Computed values

Q: What does optB86b-vdW give for PtCo2RuSi8 in No. 47?
A: The DOS near E_F (about ±0.4 eV) is 0.330 states/eV per atom.

Q: What does MACE-MPA-0 (machine-learned potential) give for YP in Fm-3m?
A: The bulk modulus is 93 GPa.

Task: estimate the DFT (PBE) result for CuNiCo in No. 156.
Answer: formation energy 0.06 eV per atom

Task: estimate the vdW-DF-cx result for W3MoS8 in Imm2 (-2% uniaxial strain along [100]) (remark: doubtful).
Answer: average electron effective mass 0.51 mₑ

Q: What does DFT (PBEsol) give for Ge11C in No. 156?
A: The volume is 21.0 A^3/atom.

Q: What does DFT (PBE) give for HfGe3O8 in P2/m (on the lattice of HfTi3O8)?
A: The mean NN distance is 1.978 Å and the average distance from the Ge site to its 6 nearest neighbors is 1.976 Å.

Task: estimate the DFT (PBE) result for Ga2PtIrSc4 in No. 166 (+1.6% biaxial strain in the (0001) plane, other dimensions held).
Answer: DOS near E_F (about ±0.2 eV) 0.493 states/eV per atom

Q: What does GFN1-xTB (tight binding) give for HfSi2N4 in No. 6 (at 10 GPa) (remark: doubtful)?
A: The hole effective mass (harmonic mean over directions) is 2.710 mₑ.

Task: estimate the MACE-MPA-0 (machine-learned potential) result for ZnNa2O2 in No. 72.
Answer: formation energy -1.47 eV per atom
In the lab, ZnNa2O2 (phase not stated) shows a formation enthalpy of -188 kcal/mol (298 K).

Q: What does DFT (PBEsol) give for MoFe2B4 in Immm?
A: The computed band gap E_g is 0.00 eV.

Task: estimate the r2SCAN meta-GGA result for LuMg in No. 221 (on the lattice of MgLa).
Answer: DOS near E_F (about ±0.2 eV) 0.944 states/eV per atom and average Fermi velocity 5.170 10⁵ m/s

Task: estimate the rigid-ion Morse (force field) result for ordered Sr0.5Ca0.5Zr0.5Ti0.5O3 in No. 85 (+2.4% uniaxial strain along [110]).
Answer: volume 12.8 A^3/atom

Task: estimate the PET-MAD-S 1.6 (machine-learned potential) result for B2NP in R3m (+2.4% uniaxial strain along [0001]).
Answer: minimum optical phonon frequency ω_min at the Γ point (imaginary modes negative) 313.1 cm⁻¹

Q: What does PET-OMAD-S (machine-learned potential) give for InPd2As in No. 31?
A: The minimum optical phonon frequency ω_min at the Γ point (imaginary modes negative) is 73.64 cm⁻¹.

Task: estimate the PET-OMat-S (machine-learned potential) result for B2 MnNi in No. 221.
Answer: formation energy -0.07 eV per atom

Q: What does DFT (PBE) give for Cs2Zn3ZrF12 in R-3m (+3.6% biaxial strain in the (0001) plane)?
A: The volume is 18.7 A^3/atom.